Task: estimate the r2SCAN result for FeRuSb₄ (iron ruthenium antimonide) (space group P2/m).
Answer: C11 209 GPa, C12 55.3 GPa, C13 53.6 GPa, C22 144 GPa, C23 19.9 GPa and C33 243 GPa

Task: estimate the r2SCAN result for Y₃GeN₂ (space group P6₃/mmc).
Answer: C11 229 GPa, C12 67.3 GPa, C13 73.1 GPa, C33 239 GPa and C44 85.0 GPa

Task: estimate the r2SCAN result for CaLaPdGa (space group Amm2).
Answer: C44 14.4 GPa, C55 22.9 GPa and C66 19.1 GPa

Q: What does r2SCAN give for Zr₅Rh intermetallic (space group C2/m)?
A: The C11 is 184 GPa, the C12 is 81.7 GPa, the C13 is 65.2 GPa, the C22 is 166 GPa, the C23 is 71.2 GPa and the C33 is 144 GPa.